Task: estimate the optB86b-vdW result for tolbachite (Cl2Cu) (remark: in its own antiferromagnetic order).
Answer: total magnetic moment per atom 0.00 μB per atom